Within DFT (PBE), the (100) surface of VMnP (space group P4/nmm) (3.5 Å film) is found to have a mean nearest-neighbour distance of 2.386 Å, a slab thickness between the outermost nuclei of 2.110 Å and a smallest interatomic separation of 2.380 Å.
Within MACE-MPA-0 (machine-learned potential), ordered HgSe0.5Te0.5 (space group P3m1, No. 156) is found to have a volume per atom of 34.1 Å^3/atom.
Within DFT-LDA, P substituting for Se (site 3 of 3) in Zn2SSe (space group P3m1) (16.7% P) (remark: doubtful) is found to have a net μ_spin per cell of 0.112 μ_B and a largest on-site spin moment of 0.022 μ_B.
Within DFT-LDA, ordered Cd0.5Hg0.5Te (space group P3m1, No. 156) is found to have a length of lattice vector a of 4.548 Å, a lattice parameter c of 7.458 Å, a crystal density of 7.063 g/cm³, a mean nearest-neighbour distance of 2.787 Å and a smallest interatomic separation of 2.783 Å.
Within PBE+D3(BJ), a sheet of LaTe3 (space group Cmcm) (1 layer) (remark: doubtful) is found to have a cleavage energy E_cl of 0.53 J/m^2.
A sheet of NbSe2 (space group P63/mmc) (1 layer) was studied in PBE+D3(BJ), where its formation energy equals -0.73 eV atom⁻¹.
Within DFT-LDA, the (11-20) facet of AlCu (space group R-3m, No. 166) (film thickness 9.6 Å) is found to have a density of states within about 0.2 eV of the Fermi energy of 0.375 states/eV per atom.
HfZr2N3 (space group P-3m1) was studied in MS2, where its density of states within about 0.4 eV of the Fermi energy equals 0.303 states/eV per atom.
Within DFT (PBEsol), Ge substituting for As in TlBPAs (space group R3m) (14.3% Ge) is found to have a length of lattice vector a of 3.717 Å, a lattice parameter c of 19.58 Å, an average distance from the impurity site to the 3 nearest atoms of 2.211 Å and a ΔV_atom/V_atom of -0.969 %.
Within DFT (PBEsol), strontium replacing potassium in cubic perovskite potassium nickel trifluoride (1 in every 6 substituted) (remark: doubtful) is found to have a net μ_spin per cell of 0.000 μ_B and a largest on-site spin moment of 1.442 μ_B.
Within DFT (PBE), ordered Ga0.5Al0.5N (space group Pmc21, No. 26) (remark: doubtful: it includes the strain energy of another functional's geometry) is found to have a formation energy of -0.93 eV atom⁻¹.
Within DFT (PBE), a neutral Ti-on-Ir antisite in A15 Ti3Ir (space group Pm-3n) (32-atom cell) (remark: doubtful: the average over energy may be far from the value at the Fermi level itself, and can even change the other way) is found to have a density of states within about 0.4 eV of the Fermi energy of 1.395 states/eV per atom.
Fe5Co4Pt (space group P4/mmm, No. 123) was studied in DFT (PBE), where its density of states within about 0.4 eV of the Fermi energy equals 0.741 states/eV per atom, its spin polarisation near the Fermi level equals -54.54 % and its largest on-site spin moment equals 2.841 μ_B.
The (11-20) facet of BeZnO2 (space group P3m1, No. 156) (film thickness 5.9 Å) was studied in DFT (PBE), where its mean nearest-neighbour distance equals 1.650 Å, its slab thickness between the outermost nuclei equals 4.873 Å and its smallest interatomic separation equals 1.545 Å.
In the lab, bulk TiN (rock-salt (B1), Fm-3m) shows a band gap of 0 eV (a metal, no gap). The (001) facet of rock-salt titanium nitride (space group Fm-3m, No. 225) (film thickness 6.3 Å) was studied in DFT-LDA, where its theoretical energy band gap equals 0.00 eV.
Within r²SCAN+rVV10, an isolated sheet of Sc2Ge2S5 (space group P-3m1, No. 164) (1-layer slab) is found to have an electron affinity (EA) of 5.04 eV.
Y substituting for Zr (4-fold site) in HfZr2TiO8 (space group I-4) (1 in 8) was studied in PET-OMat-S (machine-learned potential), where its substitutional energy equals 1.16 eV.
The (11-20) facet of ZrVC2 (space group R-3m, No. 166) (film thickness 7.8 Å) was studied in MACE-MPA-0 (machine-learned potential), where its specific surface energy equals 2.54 J/m^2.
Measurements on ScYO3 (amorphous) find a band gap of 6.0 eV (film). The (100) facet of ScYO3 (space group C2/m, No. 12) (film thickness 17.5 Å) was studied in DFT (PBEsol), where its theoretical energy band gap equals 3.74 eV.
A neutral germanium-on-silicon antisite (site 2 of 5) in ordered TiSi0.875Ge0.125 (space group P2/m, No. 10) (32-atom supercell) was studied in DFT (PBE), where its average outward relaxation of the first-neighbor shell around the defect equals 0.035 Å and its displacement d_max of the most displaced host atom equals 0.085 Å.
ordered MoS1.25Se0.75 (space group P3m1, No. 156) was studied in HSEsol, where its theoretical widest band gap in the vicinity of the Fermi level equals 0.591 eV and its theoretical energy separation between the highest filled and lowest empty states equals 0.591 eV.
Ge2C3 (space group R3m, No. 160) was studied in rev-vdW-DF2, where its theoretical energy band gap equals 0.00 eV.
Within r²SCAN+D3(BJ), chlorine replacing tellurium (site 2 of 3) in Hf3SSe2Te3 (space group P3m1, No. 156) (with 8.33% chlorine) is found to have a length of lattice vector a of 3.807 Å, a lattice parameter c of 19.36 Å, an average distance from the impurity site to the 3 nearest atoms of 2.643 Å and a ΔV_atom/V_atom of -0.963 %.
Within DFT (PBE), ordered Hf0.5Zr0.5C (space group P4/mmm, No. 123) is found to have a volume per atom of 12.7 Å^3/atom.